Relaxed structures from a DFT study of the gas-phase silylation Hf(N(CH3)2)4 + SiHCl3 → Hf(N(CH3)2)3(SiCl3) + HN(CH3)2

They can include metastable forms and fragments. Learned potentials proposed many of the starting structures.

A free molecule (6 C, 3 Cl, 18 H, 1 Hf, 3 N and 1 Si atoms, singlet), relaxed in ωB97X-D3(BJ):
32
pbc="F F F"
Hf -0.028 0.05 -0.036
C -0.633 1.378 2.415
H -0.135 1.189 3.385
H 0.067 1.976 1.797
H -1.512 2.023 2.591
N -0.995 0.143 1.732
C -1.952 -0.659 2.461
H -1.56 -0.956 3.453
H -2.184 -1.58 1.905
H -2.899 -0.111 2.627
C 2.858 1.013 1.051
H 3.255 2.017 0.809
H 2.368 1.068 2.035
H 3.722 0.327 1.144
N 1.923 0.555 0.047
C 2.507 0.45 -1.284
H 2.898 1.42 -1.639
H 1.741 0.14 -2.023
H 3.324 -0.295 -1.325
C -1.855 -1.862 -1.104
H -2.385 -1.083 -0.521
H -2.291 -1.832 -2.119
H -2.099 -2.839 -0.646
N -0.421 -1.604 -1.122
C 0.325 -2.554 -1.917
H -0.002 -2.544 -2.975
H 1.399 -2.316 -1.891
H 0.2 -3.586 -1.539
Cl -3.078 1.646 -2.138
Si -1.148 2.053 -1.49
Cl -0.1 2.525 -3.22
Cl -1.31 3.851 -0.464

An intermediate (8 C, 3 Cl, 25 H, 1 Hf, 4 N and 1 Si atoms, singlet), relaxed in ωB97X-D3(BJ):
42
pbc="F F F"
Hf 0.21 0.278 -0.259
C -0.488 -0.741 2.591
H -1.189 -1.323 1.971
H 0.115 -1.468 3.17
H -1.082 -0.159 3.324
N 0.349 0.107 1.77
C 1.319 0.837 2.568
H 1.961 1.451 1.92
H 0.824 1.51 3.295
H 1.969 0.149 3.143
C -2.756 1.118 1.035
H -3.775 1.517 0.9
H -2.804 0.251 1.705
H -2.124 1.887 1.495
N -2.18 0.709 -0.26
C -2.974 -0.372 -0.872
H -2.624 -0.551 -1.896
H -2.843 -1.297 -0.294
H -4.045 -0.109 -0.904
C 2.856 1.774 -1.37
H 3.615 2.261 -0.725
H 2.159 2.557 -1.7
H 3.381 1.401 -2.272
N 2.171 0.709 -0.676
C 3.102 -0.327 -0.262
H 3.599 -0.81 -1.126
H 3.896 0.083 0.395
H 2.59 -1.118 0.308
C -0.36 -2.199 -2.057
H -1.226 -2.89 -2.007
H -0.632 -1.376 -2.733
H 0.471 -2.751 -2.539
N 0.019 -1.713 -0.743
C 0.452 -2.817 0.095
H 1.285 -3.377 -0.375
H 0.804 -2.458 1.071
H -0.367 -3.543 0.274
Cl -2.566 3.547 -2.06
Si -0.432 3.467 -2.217
H -2.27 1.517 -0.874
Cl -0.066 3.008 -0.046
Cl -0.344 1.263 -2.762
